Simulation summary

crystal & symmetry & system & theory & remark & result \\
\hline
polar orthorhombic (Pca21) Hf0.75Zr0.25O2 & - & stress-free, one quasi-random Hf24Zr8O64 cell, uniform polarization reversal through the tetragonal structure & r2SCAN+rVV10 & - & volume per cation site (at the transition state) 33.32 Å³; calculated band gap (at the transition state) 4.99 eV \\
unsupported (010) nanosheet comprising 4 cationic layers of orthorhombic Pca21-ZrO$_{2}$ & - & bare slab, in-plane cell relaxed, areas taken before relaxation, polar axis [001] & r2SCAN+rVV10 & not checked against measurements & effective coordination number in cation layer 1 (counted from the surface, mean of both faces) 5.4; effective coordination number in cation layer 2 (counted from the surface, mean of both faces) 6.8 \\
Si-I & - & Sn-Pt pair ($\mathrm{Sn_{Si}}$–$\mathrm{Pt_{Si}}$), spin magnetic moments of 0 and 1 μB in charge states 0 and -1, respectively & HISS + one-dimensional multiphonon theory with HSE06 coupling & the spin is unsure; from an extrapolated curve; such values missed their lab check badly, and real capture can be far faster & direct multiphonon capture cross-section at 300 K (electron capture at charge 0) 1.4e-15 cm² \\
low-density amorphous structure of InGaZnO$_{4}$ at 5.53 grams per cubic centimetre & - & Ga atom (bonded to 4 O; 3.67 Å from the defect) at an O vacancy holding one H (charge +1; as H on metal; the missing O was bonded to 3 In and 1 Zn; nearest metals In at 1.8 Å, In at 2.5 Å, In at 2.8 Å, In at 2.9 Å and Zn at 3.0 Å) & LAK on r2SCAN geometries & such values missed their lab check; a learned potential made the glass & quadrupole coupling C_Q of ⁷¹Ga -14.3 MHz \\
free-standing HfO$_{2}$ slab (parent phase: monoclinic P21/c, orientation: (001), cation layers: 4) & - & 2 × (O → 2 F) per face per cell, cell area 26 Å² & one-shot HSE06 on r2SCAN+rVV10 orbitals and geometries & not checked against measurements; the k-mesh can miss a band edge & electron affinity (from the bulk band edge, mean of both faces) 4.49 eV \\
a Ge dangling bond (backed by two Ge and one Si) near the interface of SiO2 on relaxed Si0.25Ge0.75(001) & - & 0.5 Å into the Si0.25Ge0.75 from interface 2, total charge 0, reaction: Ge• + H2O → Ge-OH + H & r2SCAN & one path at one site in one model; the released atom ends up bonded, not free; only H's modes are counted; not checked against measurements & zero-point correction to the forward barrier (with hydrogen) -0.209 eV; zero-point correction to the forward barrier (with deuterium) -0.148 eV; zero-point correction to the reverse barrier (with hydrogen) -0.105 eV; zero-point correction to the reverse barrier (with deuterium) -0.074 eV; zero-point correction to the reaction energy (with hydrogen) -0.104 eV; zero-point correction to the reaction energy (with deuterium) -0.074 eV \\
gaseous MoO2(Me-amd)2 & - & name: bis(N,N'-dimethylacetamidinato)dioxomolybdenum & ωB97X-D3(BJ) & - & Mo-O distance (center to ligand) 1.682 Å; shortest Mo-N distance (center to ligand) 2.066 Å; longest Mo-N distance (center to ligand) 2.313 Å; smallest N-Mo-N angle 59 degrees; largest N-Mo-N angle 141 degrees; smallest N-Mo-O angle 92 degrees \\
Ru(0001) (clean surface) & - & isopropoxodimethylaluminium adsorbed on a full inhibitor layer of butanethiol (bound by BuSH → C4H9S* + ½ H2; 5.7 per nm²), less one molecule per cell,, 1.57 nm² surface unit cell & rev-vdW-DF2//r2SCAN+rVV10 & not checked against measurements & molecular adsorption energy (negative if bound) -0.50 eV \\
C40 VSi$_{2}$ & - & no grain boundaries, completely diffuse surface scattering, orientation average & RPBE + a Boltzmann size-effect model & not checked against measurements; its bulk resistivity comes from a calculation that missed its lab check & thin-film resistivity at 295 K (5 nm thick) 76.0 μΩ cm; thin-film resistivity at 295 K (10 nm thick) 66.2 μΩ cm; thin-film resistivity at 295 K (20 nm thick) 61.3 μΩ cm; thin-film resistivity at 295 K (50 nm thick) 58.6 μΩ cm \\
ordered Hf$_{0.5}$Zr$_{0.5}$O$_{2}$ & P$\bar{1}$ & Ga atom occupying a Zr lattice site, ordered alloy & r2SCAN with HSE06 band edges & a charge may not be stable; the carriers may be the host's own; this method missed its lab check & lowest stable charge -3 e \\
otherwise H-covered 4H-SiC(0001) with bilayer steps & - & reaction Al(CH3)3(g) → Al(CH3)2* + CH3* (dissociative adsorption) at two neighbouring atoms of a step's edge (bare C and bare C), 2.62 nm² cell & transition-state theory on HSE06-D3(BJ)//r2SCAN+rVV10 & r2SCAN+rVV10 missed its lab check on barriers; a barrierless path may exist; a lower path may exist; a spin crossing wasn't calculated; its electronic state is in doubt & log10 of the rate constant of crossing the barrier in s⁻¹ (from the adsorbed state, 1100 °C) 7.9; log10 of the rate constant of crossing the barrier in s⁻¹ (from the adsorbed state, 1350 °C) 8.6; log10 of the rate constant of crossing the barrier in s⁻¹ (from the adsorbed state, 1600 °C) 9.1 \\
the reaction MoCl5* + BH2* → MoCl4* + BH2Cl* on Mo(110) & - & - & RPBE//rev-vdW-DF2 & this method puts whole depositions too far uphill & reaction energy (each species adsorbed separately) -0.51 eV \\
an adlayer of Cp on Co(0001) & - & 1.33 nm² cell & optB88-vdW//rev-vdW-DF2 & not checked against measurements & mean formation energy per adsorbate (0.8 per nm², against CH4(g) and H2(g)) 4.37 eV; mean formation energy per adsorbate (1.5 per nm², against CH4(g) and H2(g)) 4.43 eV; mean formation energy per adsorbate (2.3 per nm², against CH4(g) and H2(g)) 4.48 eV; mean formation energy per adsorbate (3.0 per nm², against CH4(g) and H2(g)) 4.57 eV \\
P21/c HfO$_{2}$ containing clusters of neighboring substitutional Si atoms at an overall cation fraction of 12.5% & - & no applied stress or strain, modeled with a Hf$_{28}$Si$_{4}$O$_{64}$ cell & r2SCAN+rVV10 & not checked against measurements; the monoclinic phase is strongly distorted & shortest edge of the pseudocubic cell 5.005 Å; middle edge of the pseudocubic cell 5.053 Å; longest edge of the pseudocubic cell 5.319 Å \\
the sublimation W2(O2CCF3)4(s) → W2(O2CCF3)4(g) & - & molecules joined by long bonds, space group P-1, 1 formula unit per primitive cell, hypothetical packing copied from the Mo analogue & r2SCAN+rVV10//rev-vdW-DF2 & the same calculation in rev-vdW-DF2 missed its lab check on differences between like compounds & static sublimation energy (no vibrations) 171.7 kJ/mol; sublimation enthalpy at 298 K 165.0 kJ/mol \\
an isolated pair of neutral Ag and Pb atoms & - & lowest electronic state found, relative to the separate atoms & scalar-relativistic CCSD(T) & not checked against measurements; lacks spin-orbit coupling, which matters here & interaction energy (2 Å apart) 2.530 eV; interaction energy (2.2 Å apart) -0.189 eV; interaction energy (2.4 Å apart) -1.257 eV \\